Computed values

Crystal, Space group, Functional, Remark, Result
Ta5Zr2, I4/mmm, MS1, -, electronic density of states near the Fermi level (within about 0.2 eV) 1.361 states/eV per atom
Co4PtAl5, P4/mmm, optB88-vdW, -, calculated band gap Eg 0.0 eV
MnFe2MgN, P4/mmm, DFT-r2SCAN, doubtful: it relaxed to a cell whose proportions differ from the given one's by over 8%, ΔEf -0.1 eV per atom
TaV2C2, R-3m, DFT-r2SCAN, -, unit cell dimension a 3.023 Å; c-axis lattice parameter 21.04 Å; ρ_calc 9.180 g/cm³; average nearest-neighbor distance 2.065 Å